We ran harmonic transition-state theory on optB88-vdW//rev-vdW-DF2 on the dissociation of adsorbed CH$_3$C into adsorbed CH$_2$C and H on Ru(10-15) (remark: the same calculation in rev-vdW-DF2 missed its lab check on barriers) and found that its log10 of the forward rate coefficient in s⁻¹ at 200 °C is 8.3, its log10 of the forward rate coefficient in s⁻¹ at 300 °C is 9.0, its log10 of the forward rate coefficient in s⁻¹ at 400 °C is 9.5 and its 300 °C reverse rate constant per site at unit coverages, log10(k/s⁻¹) is 4.9.
When the surface reaction MoBr$_4$(ads) + Si(ads) → MoBr$_3$(ads) + SiBr(ads) on Mo(110) is calculated with harmonic transition-state theory on r2SCAN+rVV10//rev-vdW-DF2 (remark: the same calculation in rev-vdW-DF2 missed its lab check on barriers; the barrier may be far too high, as the path may not begin at the reactant's lowest pose; only an estimate, as no saddle converged; a reactant or product has no intact minimum), the log10 k$_{fwd}$ (s⁻¹ per site, unit coverages) at 200 °C is -5.9, the log10 k$_{fwd}$ (s⁻¹ per site, unit coverages) at 300 °C is -2.6 and the log10 k$_{fwd}$ (s⁻¹ per site, unit coverages) at 400 °C is -0.3.
When the dissociation of adsorbed CCH$_2$CHCCCH$_2$CHC into adsorbed CCHCH$_2$CCCHCHC and H on Ir(111) is calculated with harmonic transition-state theory on r2SCAN+rVV10//rev-vdW-DF2 (remark: the same calculation in rev-vdW-DF2 missed its lab check on barriers), the log10 of the forward rate coefficient in s⁻¹ at 200 °C is 4.1, the log10 of the forward rate coefficient in s⁻¹ at 300 °C is 5.8, the log10 of the forward rate coefficient in s⁻¹ at 400 °C is 6.9 and the 300 °C reverse rate constant per site at unit coverages, log10(k/s⁻¹) is 2.5.
When the reaction RhO(Cp)* → RhO* + (Cp)* on Rh(111) is calculated with harmonic transition-state theory on optB88-vdW//rev-vdW-DF2 (remark: the same calculation in rev-vdW-DF2 missed its lab check on barriers; DFT didn't follow the whole path), the log10 of the forward rate coefficient in s⁻¹ at 200 °C is 3.7, the log10 of the forward rate coefficient in s⁻¹ at 300 °C is 5.2, the log10 of the forward rate coefficient in s⁻¹ at 400 °C is 6.3 and the 300 °C reverse rate constant per site at unit coverages, log10(k/s⁻¹) is 6.9.